Simulation summary

Within DFT (r2SCAN), an O atom (bonded to 3 In; 3.91 Å from the defect) at interstitial H (charge -1; as H on metal; nearest metals In at 1.8 Å, In at 2.2 Å, In at 2.8 Å, In at 3.0 Å and In at 3.3 Å) in amorphous indium zinc oxide with an atomic In:Zn ratio of 5:1 (remark: not checked against measurements; a learned potential made the glass; the structure isn't a minimum in HSE06; usually not the lowest form at this charge; without the cell's charged background, about 0.2 eV higher per unit of positive charge; with the core hole its sign may differ) is found to have an initial-state O 1s binding-energy shift (relative to its element's mean in the defect-free film) of -0.14 eV and an initial-state O 1s binding-energy shift (relative to the same atom without the defect) of -0.04 eV.
Within DD-PBE0 on r²SCAN geometries, an extra Mo atom in amorphous Y2O3 (charge +4, Fermi level at mid-gap, mean over cells' lowest sites) (remark: not checked against measurements; a learned potential made the glass; the glass settled further in some cells) is found to have a solution energy (against a free Mo atom) of -5.53 eV.